Computed values

HfZrO4 (Pc), V_Zr-W_Hf complex, polar orthorhombic phase, Hf and Zr in alternate (001) planes, charge -1, spin 1/2, about C1 symmetry, nucleus: W with 7 O at 1.82 to 2.38 Å, part of the defect, 4.86 Å from the atom with the most spin by HSE06 (remark: transition-metal guests' couplings missed their lab check; this charge is never the stable one; the PAW potential made test molecules' isotropic parts too large; the isotropic part lacks core polarization; in a test radical the isotropic part was over 25% off the all-electron value) → principal ¹⁸³W hyperfine coupling constant (smallest in magnitude) 0.02 MHz, tungsten-183 principal hyperfine parameter (middle by magnitude) -0.05 MHz, tungsten-183 hyperfine interaction tensor eigenvalue of greatest magnitude -0.07 MHz
a single Mg adatom at an A step (with a square microfacet) of Cu(111) by RPBE (remark: the same calculation in r2SCAN+rVV10 missed its lab check on metal adatoms) → energy change on adsorbing a free atom at the step's foot (negative if bound) -1.772 eV
4H-SiC, Cd_Si defect, 4H polytype, charge 0, spin 1, on the hexagonal site of Si, about Cs symmetry, nucleus: Si with 4 C at 1.86 to 1.89 Å, 1.86 Å from the atom with the most spin by DD-PBE0 on HSE06 geometries (remark: the isotropic part lacks core polarization) → ²⁹Si isotropic hf coupling (Axx + Ayy + Azz)/3 9.53 MHz, anisotropic part b of the silicon-29 hyperfine interaction (where A∥ = a + 2b) -0.57 MHz
a-Ga2O3 with interstitial Cl, mean over 4 sites with 1 Ga around the defect's anion, Fermi level at the conduction band minimum, against ½Cl2 by HSE06 (remark: a learned potential made the glass; not checked against measurements) → energy required to form the defect in charge state -1 -1.25 eV
alpha-Al2O3, V_O-Ge_Al complex, overall spin moment 0 μB when the defect charge is -1, 1 μB when it is -2 by DD-r2SCAN (remark: a lower electronic state was found; such values missed their lab check) → reorganization energy in charge state -1, from the optimized geometry of charge state -2 1.44 eV, reorganization energy in charge state -2, from the optimized geometry of charge state -1 2.41 eV
TiB2 (P6/mmm), Cr_Ti defect, element-rich limits at μi = μi(pure element) or where a vacancy formation energy reaches zero, other compounds neglected by r²SCAN (remark: not checked against measurements; may not be converged with the cell's size) → Cr impurity formation energy in the Ti-rich limit, referenced to bulk Cr 2.81 eV, Cr impurity formation energy in the B-rich limit, referenced to bulk Cr -0.56 eV
amorphous multicomponent oxide with In, Ga and Zn cations in a mole ratio of 1:2:1, O atom (bonded to 1 In and 2 Ga; 3.23 Å from the defect) at an O vacancy holding one H (charge +1; as H on metal; the missing O was bonded to 1 In, 1 Ga and 1 Zn; nearest metals Ga at 1.8 Å, Zn at 2.3 Å, In at 2.6 Å, Ga at 3.2 Å and Zn at 3.3 Å) by r²SCAN (remark: such values missed their lab check; a learned potential made the glass) → ¹⁷O NMR quadrupolar coupling parameter C_Q 6.18 MHz, asymmetry parameter of the nuclear quadrupole interaction 0.25
HfAu3 (Pmmn), top-surface normal (100), J in the surface plane, J ⊥ [001], single crystal, p = 0, b > a setting by r2SCAN + a Boltzmann size-effect model (remark: not checked against measurements; its bulk resistivity comes from a calculation that missed its lab check) → resistivity of a 5 nm wide square wire at 295 K 29.9 μΩ cm, resistivity of a 10 nm wide square wire at 295 K 22.1 μΩ cm, resistivity of a 20 nm wide square wire at 295 K 18.1 μΩ cm
ZrO2/SiO2 on Si(001), Si dangling bond (backed by two Si and one O) (charge -1; 0.1 Å into the Si from the Si/SiO2 interface at the channel's lower face; nearest its centre are Si at 0.0 Å, O at 1.7 Å and Si at 2.4 Å) in a stack by PBEsol on HSE06 geometries (remark: atoms' shifts narrowly missed their lab check; one small model of the interface) → initial-state Si 2p BE with the defect minus that without it, for one atom 0.0 Å from the defect center -1.03 eV, initial-state O 1s BE with the defect minus that without it, for one atom 1.7 Å from the defect center -0.67 eV, defect-induced initial-state Si 2p binding-energy shift averaged over 2 atoms 2.4 Å from the defect center -0.47 eV, initial-state Si 2p BE with the defect minus that without it, for one atom 3.3 Å from the defect center -0.37 eV, defect-induced initial-state Si 2p binding-energy shift averaged over 2 atoms 3.9 Å from the defect center -0.31 eV, initial-state O 1s BE with the defect minus that without it, for one atom 3.9 Å from the defect center 0.04 eV
unmodified aluminum (111), ordered monolayer of the alkyne C12H5F17 (R-C≡CH → RCC* + ½ H2, R = 1H,1H,2H,2H-perfluorodecyl), molecules packed at 3.63 per nm², 1 to a cell by BEEF-vdW on rev-vdW-DF2 geometries (remark: this kind of calculation missed its lab check; such changes were mostly too negative; a thicker slab binds a little more weakly) → overlayer-induced change in work function ΔW 0.59 eV
R3m-phase InGaZnO4 doped on the Zn site at Lu/(Lu + Zn) = 11.1 at.% (1.4×10²¹ Lu atoms/cm³), periodically doped crystal, Ga and Zn segregated by layer, neutral dopants, cell held at the pristine r2SCAN size and shape, no spin-orbit interaction by LAK on r2SCAN geometries (remark: not checked against measurements) → EF relative to the CB edge (undoped host, equal number of excess electrons, jellium countercharge) 1.312 eV
V_O–H complex near the Si(001)/HfO2 interface, 2.7 Å deep in a-HfO2 from interface 1 (top (001) surface of Si) by HISS (remark: one site in one model; a nearby site is lower; a lower state of another sort isn't counted; a lower structure may be missing; the passivant doesn't stay bonded at the defect; includes a wider rearrangement of the stack; its depth differs with its charge; not checked against measurements) → hydrogen binding energy referenced to the free atom for a Fermi level at the silicon valence band edge (positive when bound) 3.08 eV
Aurivillius-phase SrBi2Ta2O9 (Cmc21), Er_Bi defect by r²SCAN → Bader charge of the Er atom in charge state +4 2.25 e, Bader charge of the Er atom in charge state 0 2.24 e
vacuum-separated HfO2 (112) slab containing 8 cation planes and constructed from the tetragonal structure (space group P42/nmc), indexing cell: 3.6 × 3.6 × 5.2 Å, adsorbate: O (as peroxide), coverage per face: 1 O per 36 Å² cell by HSE06 on r2SCAN+rVV10 geometries (remark: not checked against measurements; the k-mesh can miss a band edge) → ionisation energy (mean of both faces) 7.67 eV, average electron affinity (EA) of the top and bottom surfaces 2.18 eV, calculated VBM–CBM gap (counting any surface states) 5.5 eV
H2O on the Rh(111) surface at a hexafluoroacetylacetonate precoverage of 1.3 nm⁻², 1.57 nm² cell, hfac: hexafluoroacetylacetonate by optB88-vdW//rev-vdW-DF2 (remark: the same calculation in rev-vdW-DF2 missed its lab check on clean surfaces) → chemisorption or physisorption energy (negative if bound) -1.09 eV
amorphous SiBCN (hydrogen content 8 at.%, cell composition Si28B24N54C8H10), reaction B-C + CH3OH → B-OCH3 + H-C of one molecule with one B-C bond, cleavage of one 1.53 Å bond selected for a low-lying TS, attacked B coordinated to 2 N and 1 C, departing C to 2 B and 2 Si at 86°, 113° and 129° relative to the cleaved bond by r2SCAN on r2SCAN+rVV10 geometries (remark: the same calculation in r2SCAN+rVV10 missed its lab check on reaction energies; the glass is a bond-switching model; this glass's gap and easiest reactions may be those of defects) → E(product) − E(empty glass) − E(free molecule) -0.03 eV